First-principles data

CsRbTe3 (Cc), Sb incorporated on the Te sublattice (5-fold site), 1-in-18 replacement / BLYP / net spin moment of the cell 1 μB / largest spin moment on one atom 0.448 μB
ThOsSi3 (I4mm), (100) surface, 8.4 Å film / GGA-PBEsol / work function 4.18 eV
Co3Sc4Zn (P4/mmm), Ag incorporated on the Zn sublattice, 1-in-4 replacement / GGA-PBEsol (remark: doubtful) / net spin moment of the cell 1.059 μB
Ge4MoW(1 1 0) surface (P4/mmm), thickness t = 9.3 Å / r²SCAN / surface energy 1.82 J/m²
Pt3Rb2Se4 (Fmmm), K incorporated on the Rb sublattice, 1-in-8 replacement / AM05 (remark: doubtful: it includes the strain energy of another functional's geometry) / substitution energy 0.17 eV
Cu3PtZn4 (Pmma), neutral C interstitial defect, 32 atoms/cell / r²SCAN / largest shift of a host atom 0.327 Å
AsNiSc2, slab model of the (010) surface, thickness ≈ 9 Å, indices referred to the ordered cell, Au substituted for the outermost Ni / r²SCAN / theoretical band gap 0.00 eV
MgAgCu2, (100) film, about 10 Å thick ({110} on the underlying tetragonal axes) / r²SCAN / density of states within about 0.2 eV of the Fermi level 0.417 states/eV per atom